{"formula": "a-In–Ga–Zn–O with cation ratio In:Ga:Zn = 1:4:1", "case": "Zn atom (bonded to 5 O; 3.61 Å from the defect) at an O vacancy (charge 0; the missing O was bonded to 2 Ga and 1 Zn; nearest metals Ga at 1.5 Å, Ga at 1.6 Å, Zn at 2.2 Å, Zn at 3.6 Å and Zn at 3.6 Å)", "xc": "r²SCAN", "remark": "such values missed their lab check; a learned potential made the glass", "quadrupole coupling C_Q of ⁶⁷Zn [MHz]": 22.1, "field-gradient asymmetry η": 0.34}